{"compound": "BaZnF₄", "space_group": "Cmc2₁, orthorhombic", "method": "rev-vdW-DF2", "net magnetic moment [μB/atom]": 0.00}
{"compound": "Rh₂Pt₇", "space_group": "C2/m, monoclinic", "method": "r²SCAN+rVV10", "net magnetic moment [μB/atom]": 0.49}
{"compound": "CaMg₄Cd₂", "space_group": "P4₂/mnm, tetragonal", "method": "DFT (r2SCAN)", "net magnetic moment [μB/atom]": 0.00}
{"compound": "MnAl₂O₄ spinel", "space_group": "Fd3̄m, cubic", "method": "r²SCAN+U", "net magnetic moment [μB/atom]": 0.00}
{"compound": "FeB₂", "space_group": "Pnma, orthorhombic", "method": "DFT (PBEsol)", "net magnetic moment [μB/atom]": 0.00}
{"compound": "Mn₂Fe₃Pb", "space_group": "I4₁/amd, tetragonal", "method": "DFT (r2SCAN)", "net magnetic moment [μB/atom]": 2.62}
{"compound": "Tl₂B₁₂H₁₂", "space_group": "Fm3̄, cubic", "method": "r²SCAN+rVV10", "net magnetic moment [μB/atom]": 0.00}
{"compound": "Hf₄CuSi₄", "space_group": "C2/m, monoclinic", "method": "DFT (r2SCAN)", "net magnetic moment [μB/atom]": 0.00}
{"compound": "TbCoGa₅", "space_group": "P4/mmm, tetragonal", "method": "DFT (r2SCAN)", "remark": "4f moments left out", "net magnetic moment [μB/atom]": 0.00}
{"compound": "Mn₂Pt₉Sb", "space_group": "P4/mmm, tetragonal", "method": "DFT (r2SCAN)", "net magnetic moment [μB/atom]": 0.00}
{"compound": "ordered Ta₀.₅Nb₀.₅C", "space_group": "R3̄m, rhombohedral", "method": "DFT (r2SCAN)", "net magnetic moment [μB/atom]": 0.00}
{"compound": "Ba₄Sn₂Bi₅", "space_group": "P2/m, monoclinic", "method": "r²SCAN+rVV10", "net magnetic moment [μB/atom]": 0.00}